Simulation summary

The (100) surface of TaW4 (space group I4/m) was studied in r²SCAN, where its surface energy equals 3.86 J/m2.
Within r²SCAN, the (102) surface of MgZn3Te4 (space group I-42m) is found to have an adsorption energy of whole H2 in r2SCAN of -0.09 eV.
monoclinic Ag2Al2TeSe3 (space group No. 5) was studied in DD-RSH-CAM with spin-orbit coupling, where its theoretical excess of the least direct gap over the band gap by DD-RSH-CAM equals 0.00 eV.
Within r2SCAN+rVV10, tetragonal Th3RuTe2 (space group No. 123) is found to have a formation energy of -0.83 eV/atom.